Computed values

crystal  case  functional  remark  isotropic hyperfine parameter A_iso of ¹⁴N [MHz]  ¹⁴N anisotropic hyperfine constant b (A∥ = a + 2b) [MHz]  ¹⁴N nuclear quadrupole coupling constant [MHz]  net spin within the atom's Voronoi cell [electrons]
AlN  cobalt dopant on an aluminum site, charge 0, spin 2, about Cs symmetry, nucleus: N with 3 Al at 1.88 Å and 1 Co at 1.96 Å, 1.96 Å from the atom with the most spin  PBEsol on HSE06 geometries  not a gapped ground state in this method  5.07  1.43  0.77  0.225